Task: estimate the r2SCAN meta-GGA result for alpha-HfIN.
Answer: r2SCAN-calculated ε_inf 5.69

Task: estimate the r2SCAN meta-GGA result for BaCO3 in R3m.
Answer: r2SCAN-calculated ε_inf 2.78